{"formula": "ordered GaP0.8As0.2", "sg": "Cm, monoclinic", "xc": "DFT (PBEsol)", "bulk modulus [GPa]": 82}
{"formula": "karrooite (magnesium dititanate)", "case": "(001)-oriented surface, 10.0 Å thick", "xc": "rigid-ion Morse (force field)", "specific surface energy [J m-2]": 1.4}
{"formula": "ordered InP0.6As0.4", "sg": "R3m, rhombohedral", "xc": "PET-OMat-S (machine-learned potential)", "wavenumber of the lowest-lying optical phonon at the Brillouin zone centre (negative if imaginary) [cm⁻¹]": 33.82}
{"formula": "(110) zircon-type bismuth vanadate surface", "case": "10.3 Å thick", "xc": "PW91", "valence band maximum below the vacuum level [eV]": 7.6}
{"formula": "beta-BaZn2As2", "sg": "I4/mmm", "case": "(101) surface, 11.7 Å film", "xc": "DFT (PBEsol)", "mean nearest-neighbour distance [Å]": 2.660, "slab thickness d between the centres of the outermost atoms [Å]": 10.66, "minimum atomic pair distance r_min [Å]": 2.408}
{"formula": "ordered Ba0.5Sr0.5ZrO3", "sg": "Amm2, orthorhombic", "xc": "DFT (PBE)", "remark": "doubtful", "c lattice constant [Å]": 8.406}
{"formula": "NaY2ScS4", "sg": "C2/m", "case": "(010) surface, 5.8 Å film", "xc": "DFT (PBE)", "specific surface energy [J m-2]": 0.9}
{"formula": "Si4GeC3", "sg": "P-43m", "xc": "DFT (PBEsol)", "highest zone-center phonon frequency of the computed cell [cm⁻¹]": 649.9, "SiGe–SiC mixing energy (F-43m endmembers as reference) [meV per atom]": 389.2}
{"formula": "HfSi (hafnium monosilicide)", "sg": "P63/mmc, hexagonal", "case": "(10-10)-oriented surface, 9.7 Å thick", "xc": "WC", "vacuum work function [eV]": 4.5}
{"formula": "(100) CNTi4 surface", "sg": "I-4m2, tetragonal", "case": "8.3 Å thick", "xc": "DFT (PBEsol)", "mean nearest-neighbour distance [Å]": 2.034, "slab thickness d between the centres of the outermost atoms [Å]": 6.473, "minimum atomic pair distance r_min [Å]": 1.994}
{"formula": "(11-20) BiLi2NbO6 surface", "sg": "R-3, rhombohedral", "case": "10.5 Å thick", "xc": "HSE06@PBE", "calculated Eg (direct) [eV]": 2.332}
{"formula": "Al4Cu3LiO8", "sg": "C2, monoclinic", "case": "neutral missing oxygen atom (site 1 of 4), 32-site supercell", "xc": "DFT (PBEsol)", "mean outward NN displacement Δr around the defect [Å]": -0.196, "maximum change in position of a host atom [Å]": 0.811}
{"formula": "CdZn2SSe2", "sg": "P3m1", "case": "(11-20) surface, 6.0 Å film", "xc": "DFT (PBEsol)", "electron affinity χ [eV]": 3.9}
{"formula": "Al2AsGaSb2", "sg": "Imm2, orthorhombic", "xc": "r2SCAN+D3(BJ)", "remark": "doubtful: it includes the strain energy of another functional's geometry", "formation energy [eV per atom]": -0.3}
{"formula": "ordered CaSn0.5Ge0.5", "case": "(010)-oriented film, ~9 Å thick, indexed on the ordered crystal's axes, outermost Ca replaced by Li", "xc": "HSE06 hybrid DFT", "calculated energy gap [eV]": 0.0}
{"formula": "(11-20) wurtzite cadmium sulfide surface", "case": "6.3 Å thick", "xc": "HSE06@PBE", "calculated energy gap [eV]": 2.9, "observed": "bulk CdS (wurtzite, P63mc): band gap 2.5 eV (bulk)"}